Simulation summary

When the Bi–vacancy pair (E center) in alpha-Ge (net magnetization 1 μB (q = -2), 0 μB (q = -3)) is calculated with HISS (remark: such barriers missed their lab check, and real ones can be far lower), the classical capture barrier from the configuration-coordinate curves (electron capture at charge -2) is 0.09 eV and the Marcus capture barrier (electron capture at charge -2) is 0.16 eV. We ran DD-r²SCAN on substitutional Ag on the Hf site in monoclinic HfO2 (net magnetization 1 μB (q = -2), 0 μB (q = -3)) (remark: such barriers missed their lab check, and real ones can be far lower) and found that its classical capture barrier from the configuration-coordinate curves (electron capture at charge -2) is 0.85 eV and its Marcus capture barrier (electron capture at charge -2) is 0.77 eV. When Zn on Si's site next to interstitial Fe in diamond cubic Si (space group Fd-3m) (net spin 4 μB at charge 0 and 3 μB at charge -1) is calculated with DFT (r2SCAN) (remark: from an extrapolated curve; such barriers missed their lab check, and real ones can be far lower), the classical capture barrier from the configuration-coordinate curves (electron capture at charge 0) is 0.15 eV and the classical capture barrier from the configuration-coordinate curves (hole capture at charge -1) is 1.12 eV. We ran DFT (r2SCAN) on substitutional Pb on the Si site in β-Si3N4 (net magnetization 0 μB (q = 0), 1 μB (q = -1)) (remark: one charge is never the lowest (negative U); such barriers missed their lab check, and real ones can be far lower) and found that its classical capture barrier from the configuration-coordinate curves (electron capture at charge 0) is 0.24 eV, its Marcus capture barrier (electron capture at charge 0) is 0.19 eV, its classical capture barrier from the configuration-coordinate curves (hole capture at charge -1) is 1.67 eV and its Marcus capture barrier (hole capture at charge -1) is 1.46 eV.